r2SCAN meta-GGA predicts that SrPdGa3 (Cmcm) has a D_calc of 6.65 g cm⁻³, a ΔE vs. competing phases of -30 meV per atom, a cohesive energy per atom of 3.54 eV/atom and a DOS(E_F) of 0.27 per eV per atom. r2SCAN meta-GGA predicts that Ni₅Al₄As (P4/mmm, #123) has a D_calc of 6.57 g cm⁻³, a ΔE vs. competing phases of 98 meV per atom, a cohesive energy per atom of 4.55 eV/atom and a DOS(E_F) of 0.38 per eV per atom.